Calculated properties

Q: What does HSE06 (partly with r²SCAN force constants) + T-matrix and Boltzmann transport give for Sb on Zn's site in wurtzite ZnO in P63mc (charge +2, 1 unpaired electron, no free-carrier scattering, 1e20 defects/cm³) (remark: the same calculation in r2SCAN missed its lab check on dopants that give free carriers; the defect's scattering is probably a little low; leaves out scattering by the defect's spin or reorientation)?
A: The mean phonon-defect scattering rate from the force-constant change alone (1.5 THz) is 220 ns⁻¹, the mean phonon-defect scattering rate from the force-constant change alone (2 THz) is 180 ns⁻¹, the mean phonon-defect scattering rate from the force-constant change alone (3 THz) is 69 ns⁻¹ and the mean phonon-defect scattering rate from the force-constant change alone (4 THz) is 69 ns⁻¹.

Task: estimate the HSE06 (partly with r²SCAN force constants) + T-matrix and Boltzmann transport result for an iron interstitial defect in β-gallium sesquioxide in No. 12 (q = +3, S = 5/2, without phonon–carrier scattering, n_def = 1×10²⁰ cm⁻³) (remark: the same calculation in r2SCAN missed its lab check on dopants that give free carriers; the defect's scattering is probably a little low; leaves out scattering by the defect's spin or reorientation; rough, as a distortion around the defect is nearly unstable).
Answer: mean phonon-defect scattering rate from the force-constant change alone (1.5 THz) 44 ns⁻¹, mean phonon-defect scattering rate from the force-constant change alone (2 THz) 190 ns⁻¹, mean phonon-defect scattering rate from the force-constant change alone (3 THz) 220 ns⁻¹, mean phonon-defect scattering rate from the force-constant change alone (4 THz) 170 ns⁻¹ and mean phonon-defect scattering rate from the force-constant change alone (6 THz) 190 ns⁻¹

Q: What does r²SCAN + T-matrix and Boltzmann transport give for a zinc interstitial defect in magnesium monoxide (MgO) in No. 225 (neutral, defect concentration 1 × 10²⁰ cm⁻³) (remark: this method missed its lab check)?
A: The mean phonon-defect scattering rate from the force-constant change alone (2 THz) is 5.0 ns⁻¹, the mean phonon-defect scattering rate from the force-constant change alone (3 THz) is 31 ns⁻¹, the mean phonon-defect scattering rate from the force-constant change alone (4 THz) is 300 ns⁻¹, the mean phonon-defect scattering rate from the force-constant change alone (6 THz) is 270 ns⁻¹, the mean phonon-defect scattering rate from the force-constant change alone (8 THz) is 290 ns⁻¹ and the mean phonon-defect scattering rate from the force-constant change alone (12 THz) is 310 ns⁻¹.

Task: estimate the PBEsol (partly with r²SCAN force constants) + T-matrix and Boltzmann transport result for oxygen incorporated on the germanium sublattice in zinc-blende GeSi in No. 216 (q=-1, 1 unpaired electron, O off its site, interstitial-plus-vacancy-like, ordered cell, phonon–free-carrier scattering off, defect density 1×10²⁰ cm⁻³) (remark: the same calculation in r2SCAN missed its lab check on dopants that give free carriers; leaves out scattering by the defect's spin or reorientation; from a small supercell, whose images affect the defect strongly; the real, disordered material conducts heat much less well; rough, as an atom is too loosely held to be harmonic; the force constants are rough).
Answer: mean phonon-defect scattering rate from the force-constant change alone (0.5 THz) 0.15 ns⁻¹, mean phonon-defect scattering rate from the force-constant change alone (1 THz) 3.3 ns⁻¹, mean phonon-defect scattering rate from the force-constant change alone (1.5 THz) 110 ns⁻¹, mean phonon-defect scattering rate from the force-constant change alone (2 THz) 170 ns⁻¹, mean phonon-defect scattering rate from the force-constant change alone (3 THz) 110 ns⁻¹ and mean phonon-defect scattering rate from the force-constant change alone (4 THz) 110 ns⁻¹